Compound & Case & Theory & Remark & Equilibrium defect charge at EF − EV = 0, referenced to the 4H-SiC valence band [e] & Equilibrium charge state at EF = EC in 4H-SiC [e] \\
\hline
B on Si's site with added H near the interface of nitrided SiO2 on 4H-SiC(11-20) & 1.9 Å into the 4H-SiC from interface 1 & HISS & one site in one model; shallow levels aren't counted & 1 & 0.00 \\